{"formula": "HfO2 (amorphous, 6.7 surface F per nm²)", "case": "Hf atom (bonded to 4 N, and to F of the surface) of intact adsorbed Hf(NMe2)4, adsorption density 0.84 nm⁻²", "xc": "HSE06 ΔSCF on r2SCAN+rVV10 geometries", "remark": "its lab check passed, but had no case like this; one small patch, and a learned potential made the glass; the surface is metastable, as it has a lower form; less sure for a transition metal in a compound", "binding energy offset of the hafnium 4f7/2 photoemission peak from the substrate's own peak [eV]": -0.19}